Computed values

When Sr3Hg2 [P4/mbm] is calculated with DFT (PBE), the ΔE_f is -0.5 eV/atom.
We ran DFT (PBE) on NiCr5Te6 [P-3m1, trigonal] and found that its density of states within about 0.4 eV of the Fermi energy is 0.592 states/eV per atom, its spin polarization near the Fermi level is 48.31 % and its maximum local spin moment is 3.358 μB.
We ran DFT (r2SCAN) on GaAl2AsSb2 [P3m1] and found that its ΔE_f is -0.3 eV/atom.
We ran DFT (r2SCAN) on ordered NaMg0.5Cd0.5 [P63/mmc, hexagonal] (under uniaxial strain of +4.5% in the [1-100] direction) and found that its density of states within about 0.2 eV of the Fermi energy is 0.463 states/eV per atom.
We ran DFT (PBEsol) on Cs2PdF6 [Fm-3m] (+2% uniaxial strain along [111], other dimensions held) and found that its electron band mass is 3.22 m_0.
We ran PBE+D3(BJ) on ordered W0.5Mo0.5S2 [Pm, monoclinic] (remark: doubtful) and found that its electron band mass is 0.59 m_0.
When HgCdSSe [P3m1, trigonal] is calculated with DFT (PBEsol), the average volume per atom is 27 Å^3/atom.
We ran DFT (r2SCAN) on TiSiO4 [P-6m2, hexagonal] (remark: doubtful) and found that its harmonic mean of the directional hole effective masses is 1.716 m_0.